First-principles data

revTPSS predicts that a sheet of Al4P3N has an EA of 3.80 eV.
r2SCAN gives a sheet of Al4InGaSe6 an avg. NN distance rNN of 2.452 Å, a separation of the outermost nuclei along the surface normal of 5.084 Å, a cell parameter a of 3.798 Å, a lattice parameter b of 19.76 Å, a mean In–neighbor distance (4 nearest neighbors) of 2.654 Å and a mean Al–neighbor distance (4 nearest neighbors) of 2.476 Å.
SCAN predicts that Hg2TeS (space group P-4m2) (remark: doubtful: it includes the strain energy of another functional's geometry) has a mixing enthalpy with respect to F-43m HgTe and F-43m HgS of 30.57 meV/atom.
r2SCAN gives neutral antisite Os on the As sublattice in filled skutterudite LaOs4As12 (34-atom cell) a density of states N(E) averaged over approximately EF ± 0.4 eV of 0.188 states/eV per atom.
optB88-vdW predicts that MgZnTe2 (space group R3m) has a theoretical width of the largest electronic gap close to EF of 1.533 eV and a theoretical energy of the lowest unoccupied state relative to the highest occupied state of 1.533 eV.
r2SCAN predicts that the (11-20) facet of In5P2AsSb2 (space group R3m) (6.5 Å film) has a theoretical VBM–CBM gap of 0.70 eV.
rSCAN gives the (010) facet of GaAl2AsSb2 (space group Imm2) (12.7 Å film) (remark: doubtful: it includes the strain energy of another functional's geometry) a surface energy per unit area of 0.66 J m⁻².
LDA predicts that Sn substituting for Ga in wurtzite GaN (space group P63mc) (1 in 18) (remark: doubtful: it includes the strain energy of another functional's geometry) has a substitution energy of 3.14 eV.
PBE predicts that the (11-20) facet of Ga3AlAs4 (space group P3m1) (6.1 Å film) has a surface energy per unit area of 0.56 J m⁻².
MACE-MPA-0 (machine-learned potential) gives the (010) facet of Ti2PtNiSi2 (space group P21/m) (5.6 Å film) a surface energy per unit area of 2.26 J m⁻².
HSE06@PBE predicts that a sheet of MoSeTe (space group P-3m1) (2 layers) has an EA of 4.05 eV.
PBEsol predicts that GaAl5As6 (space group Pm) has a mean As–neighbor distance (4 nearest neighbors) of 2.459 Å.